DFT results

MACE-MPA-0 (machine-learned potential) predicts that WPd2Pt (Fmmm) has an energy relative to the composition-weighted average of WPd3 and WPt3 in their I4/mmm forms of -4.528 meV atom⁻¹.